Te3SeO8 [C2] was studied in DFT (PBEsol) (remark: doubtful: the cell and its end members may not have kept one structure), where its energy of mixing from TeO2 and SeO2 in the P41212 structure equals 2.342 meV/atom.